DFT results

an O vacancy with added H near the interface of Al2O3 on Ga-terminated GaAs(001) (0.1 Å into the amorphous Al2O3 from interface 1, the upper cation-terminated (001) face of GaAs against Al2O3) was studied in r²SCAN (remark: one site in one model; includes a wider rearrangement of the stack; a lower structure may be missing; its depth differs with its charge; not checked against measurements), where its energy gained by binding H, relative to interstitial H 5.5 Å into a-Al₂O₃, for EF at the GaAs valence-band edge equals 0.32 eV and its binding energy of H referenced to interstitial H (5.5 Å into the amorphous Al₂O₃), Fermi energy at mid-gap of GaAs, positive = bound equals 0.32 eV.